DFT results

Crystal, System, Method, Remark, Lower end of the Ta–Ta bond-length range [Å], Largest bonded Ta–Ta distance [Å], Interatomic distance of the Ta-As bond (substrate to adsorbate) [Å]
pristine tantalum (110) substrate, "surface Ta atom (bonded to 10 Ta, and to As of the adsorbate; 0.1 Å above the adsorbate-free surface's top heavy atom) beside reacted AsH3 (split into As (on Ta) and 3 × H (on Ta)), coverage 0.81 per nm²", r2SCAN+rVV10, other products may be lower, 2.82, 3.33, 2.92